Simulation summary

Crystal & Symmetry & System & Method & WF [eV] \\
\hline
Hf2Au & - & film with its surfaces parallel to the (001) planes, about 12 Å thick, with Zr for the outermost Hf & r²SCAN & 4.1 \\
orthorhombic TaPtSi2 & No. 31 & (100) facet, 3.5 Å film & GGA-PBEsol & 4.5 \\
1T-Nb2CS2 & No. 164 & atomically thin sheet, 3 layers & LDA & 5.8 \\
orthorhombic ordered Ta0.5Nb0.5P & No. 44 & (100) facet, 8.3 Å film & HSE03 & 4.8 \\
beta-SrSi2 & I41/amd & (110) surface, 10.9 Å film & r²SCAN & 3.3 \\
orthorhombic ZrTa & No. 65 & (010) facet, 11.9 Å film & GGA-PBEsol & 4.1 \\
orthorhombic CoNiSi2 & No. 26 & (010) facet, 5.8 Å film & GGA-PBEsol & 4.4 \\
L10 NiZn & - & (110) facet, 7.7 Å film & WC & 4.4 \\
monoclinic Cu3Al4 & No. 12 & (100) facet, 13.1 Å film & PBE+D3 & 4.2 \\
orthorhombic IrIn2 & No. 70 & (010) facet, 10.0 Å film & LDA & 4.6 \\
cubic LiRuGa2 & No. 225 & (110) facet, 8.6 Å film & GGA-PBE & 4.2 \\
FeSi-type RuGe & - & (001) facet, 9.8 Å film & rev-vdW-DF2 & 4.9 \\